DFT results

Within detailed balance with unit sticking on r2SCAN+rVV10//rev-vdW-DF2, the WOF₂ adsorbate on W(110) (remark: the same calculation in rev-vdW-DF2 missed its lab check on binding energies) is found to have a log10 of the desorption rate constant in s⁻¹ (200 °C) of -35.4, a log10 of the desorption rate constant in s⁻¹ (300 °C) of -26.2 and a log10 of the desorption rate constant in s⁻¹ (400 °C) of -19.7.

Within RPBE-D3//r2SCAN+rVV10, NbCl₅ adsorbed on the hydroxylated α-Al₂O₃ (0001) surface (15.3 bridging OH nm⁻²) (associative (non-dissociative) adsorption at 0.73 nm⁻²) (remark: not checked against measurements; a bond of the surface opens) is found to have an adsorption energy (negative if bound) of -1.14 eV.

Within r²SCAN, a Ga atom (bonded to 4 O; to 5 O without the defect; 2.48 Å from the defect) at interstitial H (charge -1; as a hydroxyl; nearest metals Ga at 2.4 Å, Ga at 2.5 Å, In at 2.7 Å, In at 2.7 Å and Ga at 2.7 Å) in In-Ga-O in the amorphous phase (In:Ga at. ratio 1:1) (remark: not checked against measurements; a learned potential made the glass; metals trap two of the electrons, and in HSE06 such forms are almost never as stable as charge +1; includes a lasting rearrangement of the glass; without the cell's charged background, about 0.2 eV higher per unit of positive charge; with the core hole its sign may differ) is found to have an initial-state Ga 1s binding-energy shift (relative to its element's mean in the defect-free film) of 0.16 eV and an initial-state Ga 1s binding-energy shift (relative to the same atom without the defect) of 0.00 eV.

gaseous Si(vinyl)3 (name: trivinylsilicon) was studied in binary-encounter-Bethe (BEB) theory on Hartree-Fock orbitals with an ωB97M-V threshold (remark: not checked against measurements), where its total electron-impact ionization cross section at 50 eV equals 17.1 Å², its total electron-impact ionization cross section at 70 eV equals 17.8 Å², its total electron-impact ionization cross section at 100 eV equals 17.0 Å², its total electron-impact ionization cross section at 200 eV equals 13.2 Å², its total electron-impact ionization cross section at 500 eV equals 7.59 Å² and its total electron-impact ionization cross section at 1000 eV equals 4.57 Å².

polar orthorhombic HfO₂ (space group Pca2_1) with 3.12% of the cations replaced by Ba and 6.25% by Nb (zero stress, single Hf₂₉Nb₂BaO₆₄ SQS, single domain, axis 1 ∥ long axis, axis 3 ∥ P (fluorite reference)) was studied in r2SCAN+rVV10 (remark: not checked against measurements), where its piezoelectric constant d33 equals -2.3 pm/V, its piezoelectric constant d31 equals -3.8 pm/V, its piezoelectric constant d32 equals -1.8 pm/V, its piezoelectric constant d15 equals -2.3 pm/V, its piezoelectric constant d24 equals 8.5 pm/V and its piezoelectric constant d33,f of a clamped film (along c) equals -4.10 pm/V.

SiH₃SiH₂ adsorbed on Si-terminated TaSi₂(101̄2) precovered with 6.5 I per nm² (cell cross-section 1.53 nm^2) was studied in RPBE//rev-vdW-DF2 (remark: the same calculation in rev-vdW-DF2 missed its lab check on clean surfaces; the surface itself rearranges; an adsorbed state may be short-lived; the search may have missed a lower arrangement of the layer), where its formation energy (against SiH4(g) and H2(g)) equals 1.88 eV and its change in adsorption energy from the clean surface (positive if weaker) equals 2.34 eV.

A Ga atom (bonded to 4 O at 1.85 to 1.92 Å) in amorphous InGaZnO4 of low density (5.53 g/cm³) (defect-free, quenched sample 2) was studied in r²SCAN (remark: such values missed their lab check; a learned potential made the glass), where its quadrupole coupling C_Q of ⁷¹Ga equals -14.2 MHz and its field-gradient asymmetry η equals 0.82.

Within r2SCAN+rVV10, a single Ru adatom on Ru(0001), with a full layer of H in fcc hollows (remark: this method missed its lab check on metal adatoms; the adatom is metastable, as it's lower once it enters or rearranges the surface; functionals disagree on its spin) is found to have an adsorption energy from the free atom (negative if bound) of -3.891 eV.

Within r²SCAN, Sc-substituted AlN in the zinc blende structure, with a Sc cation site fraction of 8.33% (stress-free, Al₄₄Sc₄N₄₈ SQS supercell, one configuration) (remark: not checked against measurements) is found to have an energy relative to the wurtzite phase of 60.5 meV per formula unit.

Within r2SCAN-D4//ωB97X-D3(BJ), the polar dissociation of an isolated CrO(OH) molecule to Cr(OH)⁺ and O⁻ by electron impact (remark: not checked against measurements) is found to have a thermochemical threshold energy at 0 K of 11.97 eV.

Within r2SCAN+rVV10 on rescaled r2SCAN geometries, O bound to a monovacancy in Au (Fm3̄m) (vacancy creation plus O insertion beside 3 Au, H₂O dissociating to supply O and give off H₂) (remark: not checked against measurements) is found to have a solution energy (without zero-point energy) of 3.75 eV and a solution energy (with zero-point energy from r2SCAN) of 3.50 eV.

Within HSE06-D3(BJ)//r2SCAN+rVV10, the etch step (*O)2SiF2 + HF(g) + H2O(g) → (*O)SiF3 + *OH + H2O(g) (HF breaking the Si-O back bond, with H2O as the proton's relay; once the site has reacted with 1 HF) on amorphous SiO2 with 4.1 OH per nm² (at a site where one Si atom starts bonded to F at 1.57, F at 1.58, O at 1.59, O at 1.61 Å, 1.45 nm² cell) (remark: not checked against measurements; one patch of a glass that a learned potential made; one site of one small amorphous model; the surface is metastable, as it has a lower form) is found to have a co-adsorption energy of both molecules before reaction (negative if bound) of -1.34 eV, a reaction energy (from the separated reactants to the separated products) of -0.55 eV, a reaction energy (from the separated reactants to the adsorbed products, before desorption) of -1.04 eV and a desorption energy of the gaseous product of 0.49 eV.

missing oxygen atom in amorphous In-Zn oxide with an In-to-Zn atomic ratio of 2:1 (simulation cell of 168 atoms, sample ID 1) was studied in r2SCAN + transition-state theory (remark: a learned potential made the glass; not checked against measurements), where its activation energy of the defect's diffusivity (charge +2, 100 to 400 °C) equals 0.79 eV and its log10 of the diffusivity's Arrhenius prefactor in cm²/s (charge +2, 100 to 400 °C) equals -0.7.

An O atom (neighbours Ga at 1.81 Å (which has 4 O), Ga at 1.85 Å (3 O), Zn at 2.00 Å (4 O); 2.78 Å from the defect) at an O vacancy (charge +1; the missing O was bonded to 1 In, 2 Ga and 1 Zn; nearest metals Ga at 1.7 Å, Zn at 2.2 Å, In at 2.6 Å, Ga at 2.8 Å and Ga at 3.1 Å) in a-InGaZnO (In:Ga:Zn = 1:3:6) was studied in r²SCAN (remark: a learned potential made the glass; this form is never the stable one in HSE06), where its net s spin on the atom (in its PAW sphere) equals 0.004 electrons and its net p spin on the atom (in its PAW sphere) equals 0.044 electrons.

Within PBE0-D3(BJ), the gas-phase reaction AsH2(OtBu) → AsH2 + OtBu (remark: not checked against measurements) is found to have a bond dissociation enthalpy at 298 K of 261.2 kJ/mol and a reaction entropy at 298 K and 1 bar of 166 J/(mol K).

Dichlorobis(cyclopentadienyl)hafnium adsorbed on a full inhibitor layer of acetic acid (bound by AcOH → C2H3O2* + ½ H2; 6.7 per nm²), less one molecule per cell, on clean (111) facet of Cu (simulation cell cross-section 1.48 nm²) was studied in r2SCAN+rVV10 (remark: the inhibitors move aside, over an unknown barrier), where its shortest distance from the molecule's Cl to an inhibitor's H equals 2.66 Å, its height of the precursor's Hf above the undisturbed layer's top heavy atom equals 2.3 Å and its net Bader charge of the adsorbed molecule equals 0.02 e.